| Formula | System | Functional | Remark | Result |
|---|---|---|---|---|
| rhodium adatoms on the (211) face of rhodium | surface cell area 1.07 nm² | optB88-vdW//rev-vdW-DF2 | not checked against measurements; lies above a mixture of thinner and denser layers in rev-vdW-DF2 | adsorbate formation energy averaged over the layer, 3.7 nm⁻², taking Rh(s) as the zero of energy for Rh 0.11 eV; adsorbate formation energy averaged over the layer, 7.5 nm⁻², taking Rh(s) as the zero of energy for Rh 0.07 eV; adsorbate formation energy averaged over the layer, 9.4 nm⁻², taking Rh(s) as the zero of energy for Rh 0.05 eV; adsorbate formation energy averaged over the layer, 13.1 nm⁻², taking Rh(s) as the zero of energy for Rh 0.05 eV; adsorbate formation energy averaged over the layer, 15.0 nm⁻², taking Rh(s) as the zero of energy for Rh 0.04 eV |
| an adlayer of SiF on Mo(111) | 1.2 nm² cell | optB88-vdW//rev-vdW-DF2 | - | integral formation energy per adsorbate at 0.8 nm⁻² coverage, vs. HF(g), SiH₄(g) and H₂(g) -2.78 eV; integral formation energy per adsorbate at 2.5 nm⁻² coverage, vs. HF(g), SiH₄(g) and H₂(g) -2.79 eV; integral formation energy per adsorbate at 5.8 nm⁻² coverage, vs. HF(g), SiH₄(g) and H₂(g) -2.80 eV; integral formation energy per adsorbate at 8.3 nm⁻² coverage, vs. HF(g), SiH₄(g) and H₂(g) -2.68 eV; integral formation energy per adsorbate at 10.0 nm⁻² coverage, vs. HF(g), SiH₄(g) and H₂(g) -2.53 eV; integral formation energy per adsorbate at 11.6 nm⁻² coverage, vs. HF(g), SiH₄(g) and H₂(g) -2.37 eV |
| SiH₃ overlayer on ScSi(010) (mixed Sc/Si termination, c < a < b) | surface cell area 1.16 nm² | rev-vdW-DF2 | not checked against measurements | adlayer formation energy per adsorbate at 0.9/nm², with gaseous SiH₄ and H₂ as reference states -0.97 eV; adlayer formation energy per adsorbate at 1.7/nm², with gaseous SiH₄ and H₂ as reference states -0.91 eV; adlayer formation energy per adsorbate at 2.6/nm², with gaseous SiH₄ and H₂ as reference states -0.87 eV; adlayer formation energy per adsorbate at 3.4/nm², with gaseous SiH₄ and H₂ as reference states -0.85 eV; adlayer formation energy per adsorbate at 4.3/nm², with gaseous SiH₄ and H₂ as reference states -0.82 eV; adlayer formation energy per adsorbate at 5.2/nm², with gaseous SiH₄ and H₂ as reference states -0.77 eV |
| OH* adlayer on Si-terminated ZrSi₂(021) (cell axes c < a < b) | surface cell area 0.92 nm² | RPBE//rev-vdW-DF2 | not checked against measurements; the surface itself rearranges; at best metastable in rev-vdW-DF2; lies above a mixture of thinner and denser layers in rev-vdW-DF2; may be far too high, as forms that rebuild the surface were set aside | adlayer formation energy per adsorbate at 16.4/nm², with gaseous H₂O and H₂ as reference states -0.55 eV |
| BH adsorbed on Ir(211) | surface cell area 1.09 nm² | optB88-vdW//rev-vdW-DF2 | - | adlayer formation energy per adsorbate at 20.1/nm², with gaseous BH₃ and H₂ as reference states -1.54 eV; adlayer formation energy per adsorbate at 21.0/nm², with gaseous BH₃ and H₂ as reference states -1.47 eV; adlayer formation energy per adsorbate at 21.9/nm², with gaseous BH₃ and H₂ as reference states -1.42 eV; adlayer formation energy per adsorbate at 23.8/nm², with gaseous BH₃ and H₂ as reference states -1.29 eV |
| an adlayer of CH3C on Al-terminated Al3Ta(110) | 1.4 nm² cell | rev-vdW-DF2 | not checked against measurements | adlayer formation energy per adsorbate at 0.7/nm², with gaseous CH₄ and H₂ as reference states 2.04 eV; adlayer formation energy per adsorbate at 2.9/nm², with gaseous CH₄ and H₂ as reference states 2.03 eV; adlayer formation energy per adsorbate at 4.3/nm², with gaseous CH₄ and H₂ as reference states 2.05 eV; adlayer formation energy per adsorbate at 5.7/nm², with gaseous CH₄ and H₂ as reference states 2.21 eV |
| atomic C adlayer on Al/Ru-terminated RuAl(110) | surface cell area 1.01 nm² | optB88-vdW//rev-vdW-DF2 | not checked against measurements; the surface itself rearranges; at best metastable in rev-vdW-DF2 | adlayer formation energy per adsorbate at 11.8/nm², with gaseous CH₄ and H₂ as reference states 2.49 eV |
| NH₂ adlayer on the Al/Rh-terminated RhAl(110) surface | surface cell area 1.01 nm² | r2SCAN+rVV10//rev-vdW-DF2 | not checked against measurements; the surface itself rearranges; at best metastable in rev-vdW-DF2 | adlayer formation energy per adsorbate at 14.8/nm², with gaseous NH₃ and H₂ as reference states 0.18 eV |
| CHC adlayer on the Si/Ti-terminated C54-TiSi₂(131) surface (a < b < c) | surface cell area 1.11 nm² | rev-vdW-DF2 | not checked against measurements; the surface itself rearranges; lies above a mixture of thinner and denser layers in rev-vdW-DF2 | adlayer formation energy per adsorbate at 7.2/nm², with gaseous CH₄ and H₂ as reference states 3.19 eV |
| an adlayer of N(CH3)2 on Si-terminated NiSi2(111) | 1.15 nm² cell | RPBE//rev-vdW-DF2 | not checked against measurements | integral formation energy per adsorbate at 0.9 nm⁻² coverage, vs. CH₄(g), NH₃(g) and H₂(g) 1.89 eV; integral formation energy per adsorbate at 1.7 nm⁻² coverage, vs. CH₄(g), NH₃(g) and H₂(g) 1.88 eV; integral formation energy per adsorbate at 2.6 nm⁻² coverage, vs. CH₄(g), NH₃(g) and H₂(g) 1.90 eV; integral formation energy per adsorbate at 3.5 nm⁻² coverage, vs. CH₄(g), NH₃(g) and H₂(g) 2.01 eV; integral formation energy per adsorbate at 4.3 nm⁻² coverage, vs. CH₄(g), NH₃(g) and H₂(g) 2.23 eV; integral formation energy per adsorbate at 5.2 nm⁻² coverage, vs. CH₄(g), NH₃(g) and H₂(g) 2.57 eV |
| adlayer of Me-amd on Ni/Si-terminated NiSi(010) (axes b < a < c) | 1.16 nm² cell, Me-amd: N,N'-dimethylacetamidinate | rev-vdW-DF2 | not checked against measurements | integral formation energy per adsorbate at 0.9 nm⁻² coverage, vs. CH₄(g), NH₃(g) and H₂(g) 2.19 eV; integral formation energy per adsorbate at 1.7 nm⁻² coverage, vs. CH₄(g), NH₃(g) and H₂(g) 2.33 eV; integral formation energy per adsorbate at 2.6 nm⁻² coverage, vs. CH₄(g), NH₃(g) and H₂(g) 2.47 eV; integral formation energy per adsorbate at 3.5 nm⁻² coverage, vs. CH₄(g), NH₃(g) and H₂(g) 2.84 eV |
| SiH on Si-terminated t-MoSi₂(112) | surface cell area 1.24 nm² | optB88-vdW//rev-vdW-DF2 | not checked against measurements | adlayer formation energy per adsorbate at 0.8/nm², with gaseous SiH₄ and H₂ as reference states -0.14 eV; adlayer formation energy per adsorbate at 7.3/nm², with gaseous SiH₄ and H₂ as reference states -0.20 eV; adlayer formation energy per adsorbate at 9.7/nm², with gaseous SiH₄ and H₂ as reference states -0.13 eV |
| C₂H₅ overlayer on the Al-terminated (110) face of γ-TiAl | surface cell area 1.37 nm² | RPBE//rev-vdW-DF2 | not checked against measurements | adlayer formation energy per adsorbate at 0.7/nm², with gaseous CH₄ and H₂ as reference states 1.72 eV |
| atomic H adlayer on Si-terminated Mo₅Si₃(110) | surface cell area 1.01 nm² | optB88-vdW//rev-vdW-DF2 | not checked against measurements | integral formation energy per adsorbate at 1.0 nm⁻², referred to gaseous H₂ -0.52 eV; integral formation energy per adsorbate at 4.0 nm⁻², referred to gaseous H₂ -0.42 eV; integral formation energy per adsorbate at 6.0 nm⁻², referred to gaseous H₂ -0.34 eV; integral formation energy per adsorbate at 8.0 nm⁻², referred to gaseous H₂ -0.29 eV; integral formation energy per adsorbate at 9.9 nm⁻², referred to gaseous H₂ -0.24 eV; integral formation energy per adsorbate at 11.9 nm⁻², referred to gaseous H₂ -0.20 eV |
| an adlayer of atomic C on Ru(10-15) | 1.35 nm² cell | RPBE//rev-vdW-DF2 | - | adlayer formation energy per adsorbate at 0.7/nm², with gaseous CH₄ and H₂ as reference states 1.41 eV; adlayer formation energy per adsorbate at 3.0/nm², with gaseous CH₄ and H₂ as reference states 1.48 eV |
| CH adlayer on the Si/Ti-terminated Ti₅Si₃(0001) surface | surface cell area 1.44 nm² | rev-vdW-DF2 | not checked against measurements; the surface itself rearranges; the program warned about an electronic state | adlayer formation energy per adsorbate at 9.7/nm², with gaseous CH₄ and H₂ as reference states 1.21 eV |
| an adlayer of atomic O on Co/Si-terminated CoSi2(110) | 1.21 nm² cell | optB88-vdW//rev-vdW-DF2 | not checked against measurements; the surface itself rearranges | integral formation energy per adsorbate at 9.9 nm⁻², referred to gaseous O₂ -3.75 eV |
| cyclopentadienyl (Cp) adlayer on Co(0001) | surface cell area 0.85 nm² | optB88-vdW//rev-vdW-DF2 | not checked against measurements | adlayer formation energy per adsorbate at 1.2/nm², with gaseous CH₄ and H₂ as reference states 4.37 eV; adlayer formation energy per adsorbate at 2.4/nm², with gaseous CH₄ and H₂ as reference states 4.55 eV; adlayer formation energy per adsorbate at 3.5/nm², with gaseous CH₄ and H₂ as reference states 4.81 eV |
| an adlayer of Cp on Ni(111) | 1.32 nm² cell | RPBE//rev-vdW-DF2 | not checked against measurements; at best metastable in rev-vdW-DF2 | adlayer formation energy per adsorbate at 3.8/nm², with gaseous CH₄ and H₂ as reference states 7.05 eV |
| cyclopentadienyl adsorbates on the Al/Co-terminated CoAl(110) surface | surface cell area 1.6 nm² | RPBE//rev-vdW-DF2 | not checked against measurements; lies above a mixture of thinner and denser layers in rev-vdW-DF2 | adlayer formation energy per adsorbate at 3.8/nm², with gaseous CH₄ and H₂ as reference states 6.99 eV |
| an adlayer of CH3O on Hf/N-terminated HfN(100) | 1.03 nm² cell | RPBE//rev-vdW-DF2 | not checked against measurements; the surface itself rearranges; the program warned about an electronic state | integral formation energy per adsorbate at 11.7 nm⁻² coverage, vs. CH₄(g), H₂O(g) and H₂(g) 0.77 eV |
| an adlayer of (CH3)3CN on Mo/N-terminated β-Mo2N(001) | 1.62 nm² cell | rev-vdW-DF2 | not checked against measurements | integral formation energy per adsorbate at 0.6 nm⁻² coverage, vs. CH₄(g), NH₃(g) and H₂(g) 1.35 eV; integral formation energy per adsorbate at 1.2 nm⁻² coverage, vs. CH₄(g), NH₃(g) and H₂(g) 1.36 eV; integral formation energy per adsorbate at 1.9 nm⁻² coverage, vs. CH₄(g), NH₃(g) and H₂(g) 1.39 eV; integral formation energy per adsorbate at 2.5 nm⁻² coverage, vs. CH₄(g), NH₃(g) and H₂(g) 1.62 eV; integral formation energy per adsorbate at 3.1 nm⁻² coverage, vs. CH₄(g), NH₃(g) and H₂(g) 1.77 eV; integral formation energy per adsorbate at 3.7 nm⁻² coverage, vs. CH₄(g), NH₃(g) and H₂(g) 1.86 eV |
| overlayer of (CH₃)₃CN on the N-terminated (10-11) surface of ε-TaN | surface cell area 1.12 nm² | r2SCAN+rVV10//rev-vdW-DF2 | not checked against measurements; a forced packing, past saturation | integral formation energy per adsorbate at 4.5 nm⁻² coverage, vs. CH₄(g), NH₃(g) and H₂(g) 2.39 eV |
| an adlayer of iPr-amd on Ni-terminated δ-Ni2Si(100) (axes b < a < c) | 1.57 nm² cell, iPr-amd: N,N'-diisopropylacetamidinate | RPBE//rev-vdW-DF2 | not checked against measurements | integral formation energy per adsorbate at 0.6 nm⁻² coverage, vs. CH₄(g), NH₃(g) and H₂(g) 8.36 eV; integral formation energy per adsorbate at 1.3 nm⁻² coverage, vs. CH₄(g), NH₃(g) and H₂(g) 8.61 eV; integral formation energy per adsorbate at 1.9 nm⁻² coverage, vs. CH₄(g), NH₃(g) and H₂(g) 9.10 eV |